[r2SCAN+rVV10] trigonal S2Se5TeZr4 (No. 156) (remark: without LO-TO splitting): highest zone-center phonon = 311 cm-1
[SevenNet-l3i5 (machine-learned potential)] tetragonal Ga4NP2Sb (No. 115): volume = 20.1 Å³/atom
[PET-OMat-S (machine-learned potential)] orthorhombic CGe5Sn2 (No. 35), +1.6% biaxial strain parallel to (100): volume = 23.6 Å³/atom
[DFT (r2SCAN)] Ce2Rh (R-3m): volume = 23.6 Å³/atom
[HISS+SOC] tetragonal CoPtSi (No. 129): computed band gap = 0.00 eV
[DFT (r2SCAN)] tetragonal LaScSi (No. 139): bulk modulus = 64 GPa
[PBEsol+SOC] tetragonal MgZn6Zr (No. 123): computed band gap = 0.00 eV
[PBEsol+DMFT] orthorhombic Al2Fe3GaNi3Ta3 (No. 44): largest lasting moment of a d shell in the paramagnet = 0.762 μB, largest instantaneous moment of a d shell = 1.811 μB, mass enhancement of the quasiparticles = 1.773
[DFT-PBEsol] rhombohedral AgBa2Br6Rb (No. 146): elastic constant C33 = 20.15 GPa, elastic constant C44 = 5.23 GPa, Poisson's ratio (Hill average) = 0.402, longitudinal speed of sound in a polycrystal = 2.473 km/s, transverse speed of sound in a polycrystal = 1.002 km/s, elastic Debye temperature = 100.5 K
[DFT (r2SCAN)] monoclinic CoCuLaLi (No. 5): lattice constant a = 3.773 Å, lattice constant b = 10.80 Å, lattice constant c = 3.703 Å, density = 5.907 g/cm³, mean distance to the nearest neighbour = 2.555 Å, mean distance from Li to its 7 nearest neighbours = 2.821 Å
[DFT-PBEsol] monoclinic Ba2BiLaO6 (No. 12), [010] axis strained uniaxially by -1.5%: lowest optical phonon at the zone centre (negative if imaginary) = 58.32 cm⁻¹
[PET-OMAD-S (machine-learned potential)] rhombohedral CGe9 (No. 160), [0001] axis strained uniaxially by -0.8%: lowest optical phonon at the zone centre (negative if imaginary) = 43.51 cm⁻¹
[WC] tetragonal TaTi2Zn (No. 123): density of states within about 0.2 eV of the Fermi level = 1.311 states/eV per atom, mean Fermi velocity = 2.906 10⁵ m/s
[AK13] tetragonal ZrCl4 (zirconium tetrachloride) (No. 121): computed band gap = 4.98 eV
[hybrid DFT (HSE06)] tetragonal CuGe2MnPd (No. 119): volume = 16.3 Å³/atom
[r2SCAN+rVV10] rhombohedral Co3Hf2Ir (No. 166) (remark: doubtful: the cells may be in different spin or electronic states, so their differences needn't come from the stated change): volume = 14.4 Å³/atom